r2SCAN predicts that Pt$_\text{i}$ in N1 Nb1 (space group No. 187) (remark: not checked against measurements; it pushes an atom of N off its site) has a Pt defect formation energy (reference: elemental bulk Pt) of 11.40 eV.
r²SCAN+rVV10 on r²SCAN geometries predicts that an Fe-atom interstitial in amorphous SiCN:H film material with hydrogen concentration of 39 at.% (charge +2, Fermi level at mid-gap, mean over cells' lowest sites) (remark: not checked against measurements; the glass is a bond-switching model; the glass settled further in some cells) has a solution energy with respect to elemental bulk Fe of 3.93 eV and a dissolution energy with respect to a free Fe atom of -0.95 eV.
optB86b-vdW on r²SCAN geometries predicts that Pt$_\text{N}$ in N3 Nb4 (space group No. 139) (the lowest of the inequivalent sites) (remark: not checked against measurements) has a heat of solution of platinum (references: bulk Pt, N$_2$) of 6.62 eV.
optB86b-vdW on r²SCAN geometries gives W$_\text{Al}$ in Al1 C1 Ti2 (space group No. 194) (remark: not checked against measurements) a W impurity formation energy, referenced to bulk W and bulk Al of 2.41 eV.
PBEsol on r²SCAN geometries gives Sb$_\text{W}$ in C1 W2 (space group No. 162) (remark: not checked against measurements) a Sb impurity formation energy, referenced to bulk Sb and bulk W of 4.33 eV.
DD-PBE0 on r²SCAN geometries gives tungsten interstitial in amorphous LaAlO$_3$ (charge +1, Fermi level at mid-gap, mean over cells' lowest sites) (remark: not checked against measurements; a learned potential made the glass) a dissolution energy with respect to a free W atom of -3.80 eV.
PBEsol on r²SCAN geometries gives Sb$_\text{N}$ in N1 Ti1 (space group No. 225) (remark: not checked against measurements) a heat of solution of antimony (references: bulk Sb, N$_2$) of 10.89 eV.
DD-PBE0 on r²SCAN geometries gives iridium interstitial in amorphous TiO$_2$ (charge +1, Fermi level at mid-gap, mean over cells' lowest sites) (remark: not checked against measurements; a learned potential made the glass) a dissolution energy with respect to a free Ir atom of -5.32 eV.
PBEsol on r²SCAN geometries predicts that interstitial Ag in Si-rich a-SiN:H (13 at.% H) (charge +2, Fermi level at mid-gap, mean over cells' lowest sites) (remark: not checked against measurements; the glass is a bond-switching model; an electronic state is unsure; charge or spin leaves the guest in some cells) has a solution energy with respect to elemental bulk Ag of 3.47 eV and a dissolution energy with respect to a free Ag atom of 0.38 eV.
PBE0-D3(BJ) on r²SCAN+rVV10 geometries predicts that one NO molecule in SiO$_2$ (amorphous, Si:OH = 6:1, model formula Si$_{36}$O$_{75}$H$_6$) (at one cell's lowest site, centred 3.14 Å from the nearest atom of the undisturbed glass, closest contact N to O 2.90 Å) (remark: not checked against measurements; the glass is a bond-switching model; the search can miss sites where the gas takes an electron or reacts) has an energy of solution from the gas phase (negative if energetically favourable) of -0.29 eV.
RPBE on r²SCAN geometries gives La$_\text{Ti}$ in N1 Ti2 (space group No. 136) (rich limits set by the pure elements or spontaneous vacancies, ignoring other compounds) (remark: not checked against measurements) a heat of solution of bulk lanthanum at the Ti-rich limit of 4.01 eV and a heat of solution of bulk lanthanum at the N-rich limit of 2.24 eV.
r²SCAN+rVV10 predicts that one triplet O2 molecule in amorphous-phase GeS$_2$ (at one cell's lowest site, centred 3.28 Å from the nearest atom of the undisturbed glass, closest contact O to S 3.15 Å) (remark: not checked against measurements; a learned potential made the glass; the search can miss sites where the gas takes an electron or reacts) has an energy of solution from the gas phase (negative if energetically favourable) of -0.26 eV and a ZPE correction to the solution energy of 0.02 eV.
r2SCAN predicts that Ga$_\text{Ta}$ in N5 Ta4 (space group No. 87) (rich limits set by the pure elements or spontaneous vacancies, ignoring other compounds) (remark: not checked against measurements) has a heat of solution of bulk gallium at the Ta-rich limit of 2.92 eV and a heat of solution of bulk gallium at the N-rich limit of 0.96 eV.
HSE06 on r²SCAN geometries gives an interstitial Sc impurity in carbon-doped silicon oxide (SiCOH) with 2 CH3 per 3 Si (charge 0, mean over cells' lowest sites) (remark: not checked against measurements; the glass is a bond-switching model) a dissolution energy with respect to a free Sc atom of -2.45 eV.
DD-PBE0 on r²SCAN geometries gives rhodium interstitial in amorphous Ta$_3$N$_5$ (charge +2, Fermi level at mid-gap, mean over cells' lowest sites) (remark: not checked against measurements; a learned potential made the glass) a dissolution energy with respect to a free Rh atom of -5.48 eV.
RPBE on r²SCAN geometries predicts that Pt on N's site in WN (space group Pm-3m) (rich limits set by the pure elements or spontaneous vacancies, ignoring other compounds) (remark: not checked against measurements) has a heat of solution of bulk platinum at the W-rich limit of 3.18 eV and a heat of solution of bulk platinum at the N-rich limit of 3.66 eV.
PBEsol on r²SCAN geometries gives interstitial Cr in V2AlC (space group P63/mmc) (remark: not checked against measurements) a Cr defect formation energy (reference: elemental bulk Cr) of 4.06 eV.
r²SCAN+rVV10 on rescaled r²SCAN geometries gives I$_\text{i}$ in Al3 Ni2 (space group No. 164) (most stable site, I taken from I2 gas) (remark: not checked against measurements; the lowest interstitial has a host atom off its site, which may take a high barrier to reach; in the undisturbed crystal it would dissolve less, bind to vacancies much more strongly and perhaps move faster) a solution energy without ZPE correction of 4.13 eV and an energy of solution corrected for zero-point vibrations using r2SCAN frequencies of 4.15 eV.
r2SCAN predicts that In$_\text{Si}$ in Si2 Zr1 (space group No. 63) (the lowest of the inequivalent sites) (remark: not checked against measurements) has an In impurity formation energy, referenced to bulk In and bulk Si of 0.57 eV.
RPBE on r²SCAN geometries gives K$_\text{Ru}$ in Ru1 Ti1 (space group No. 221) (remark: not checked against measurements) a K impurity formation energy, referenced to bulk K and bulk Ru of 7.56 eV.
RPBE on r²SCAN geometries predicts that Bi$_\text{Pd}$ in Pd2 Si1 (space group No. 189) (the lowest of the inequivalent sites, rich limits set by the pure elements or spontaneous vacancies, ignoring other compounds) (remark: not checked against measurements) has a heat of solution of bulk bismuth at the Pd-rich limit of 2.14 eV and a heat of solution of bulk bismuth at the Si-rich limit of 1.15 eV.
PBEsol on r²SCAN geometries gives K$_\text{Al}$ in Al3 Nb1 (space group No. 139) (the lowest of the inequivalent sites) (remark: not checked against measurements) a K impurity formation energy, referenced to bulk K and bulk Al of 5.19 eV.
RPBE on r²SCAN geometries predicts that Na$_\text{Ta}$ in N1 Ta1 (space group No. 187) (rich limits set by the pure elements or spontaneous vacancies, ignoring other compounds) (remark: not checked against measurements; a structure wasn't relaxed in its final electronic state) has a heat of solution of bulk sodium at the Ta-rich limit of 3.62 eV and a heat of solution of bulk sodium at the N-rich limit of 1.73 eV.
PBE0-D3(BJ) on r²SCAN+rVV10 geometries gives one Ar atom in amorphous-phase LaAlO$_3$ (at one cell's lowest site, centred 2.37 Å from the nearest atom of the undisturbed glass, closest contact Ar to O 2.74 Å) (remark: not checked against measurements; a learned potential made the glass) an energy of solution from the gas phase (negative if energetically favourable) of 0.53 eV.
RPBE on r²SCAN geometries predicts that Cd$_\text{i}$ in Ni1 Si2 (space group No. 225) (remark: not checked against measurements; it pushes an atom of Si off its site) has a Cd defect formation energy (reference: elemental bulk Cd) of 4.35 eV.
optB86b-vdW on r²SCAN geometries gives In$_\text{Mo}$ in C1 Mo1 (space group No. 187) (rich limits set by the pure elements or spontaneous vacancies, ignoring other compounds) (remark: not checked against measurements) a heat of solution of bulk indium at the Mo-rich limit of 5.23 eV and a heat of solution of bulk indium at the C-rich limit of 4.78 eV.
r²SCAN+rVV10 on rescaled r²SCAN geometries gives interstitial He in Ta2N (space group P-31m) (most stable site, He taken from He gas) (remark: not checked against measurements) a solution energy without ZPE correction of 4.72 eV and an energy of solution corrected for zero-point vibrations using r2SCAN frequencies of 4.82 eV.
PBEsol on r²SCAN geometries gives Rh$_\text{i}$ in Al1 N2 Ti1 (space group No. 141) (an ordered alloy) (remark: not checked against measurements) a Rh defect formation energy (reference: elemental bulk Rh) of 8.27 eV.
RPBE on rescaled r²SCAN geometries predicts that Cl$_\text{i}$ in N1 Nb2 (space group No. 162) (most stable site, Cl taken from Cl2 gas) (remark: not checked against measurements; the lowest interstitial has a host atom off its site, which may take a high barrier to reach; in the undisturbed crystal it would dissolve less, bind to vacancies more strongly and perhaps move faster) has a solution energy without ZPE correction of 4.17 eV and an energy of solution corrected for zero-point vibrations using r2SCAN frequencies of 4.22 eV.
optB86b-vdW on r²SCAN geometries predicts that Pt$_\text{N}$ in N3 Ta4 (space group No. 139) (vacancy-ordered rock-salt structure, the lowest of the inequivalent sites) (remark: not checked against measurements) has a heat of solution of platinum (references: bulk Pt, N$_2$) of 6.81 eV.
r2SCAN predicts that Mn$_\text{B}$ in B2 Nb1 (space group No. 191) (remark: not checked against measurements; the ideal crystal is unstable in this method) has a Mn impurity formation energy, referenced to bulk Mn and bulk B of 2.14 eV.
PBEsol on r²SCAN geometries gives rhenium interstitial in amorphous Ti$_{42}$Si$_8$N$_{50}$ (relaxed from the largest voids, mean over sites) (remark: not checked against measurements; a learned potential made the glass; the glass settled further at some sites) a solution energy with respect to elemental bulk Re of 0.62 eV.